1. HfO2(-111) (monoclinic, fluorinated, F coverage 18.3 nm⁻²), surface F atom (bonded to Hf, and to Hf of the adsorbate; 0.3 Å below the adsorbate-free surface's top heavy atom) beside intact adsorbed Hf(NMe2)4, adsorbed at an areal density of 0.76/nm²: PBEsol ΔSCF on r2SCAN+rVV10 geometries (remark: its lab check passed, but had no case like this; the surface is metastable, as it has a lower form; a bond of the surface opens) F 1s core-electron binding energy (CEBE) from the adsorbate-free substrate's vacuum level on a scale anchored to one measured line 692.24 eV
2. hydroxylated α-Al2O3(0001), with 15.3 bridging OH per nm², F atom (bonded to B; accepting 2 H bonds from O; one of 3 alike) of intact adsorbed BF3, coverage 0.73 per nm²: r2SCAN ΔSCF on r2SCAN+rVV10 geometries (remark: its lab check passed, but had no case like this) F 1s core-electron binding energy (CEBE) from the adsorbate-free substrate's vacuum level on a scale anchored to one measured line 690.58 eV